Calculated properties

## Sc3AsTe3 [P21/m, No. 11], neutral As vacancy defect, 28-atom cell, from the pure elements
HSE results
remark: doubtful: it includes the strain energy of another functional's geometry
E_f: 3.97 eV

## Hf2MoO6 [P-1, No. 2], Fe substituting for Mo, 1 in 4
HSE results
remark: doubtful: the cell isn't fully relaxed
calculated largest energy gap near the Fermi level: 1.576 eV
calculated occupied-unoccupied gap: 1.576 eV
net spin magnetisation per cell: 8 Bohr magnetons
highest spin magnetic moment among all atomic sites: 3.550 Bohr magnetons

## Sc2HfB6 [P6/mmm, No. 191], neutral Sc vacancy defect, 27-atom cell, from the pure elements
GGA-PBEsol results
E_f: 5.60 eV

## PdIn2 [Fm-3m, No. 225]
LDA results
density of states within about 0.2 eV of the Fermi energy: 0.385 states/eV per atom
average vF: 11.34 10⁵ m/s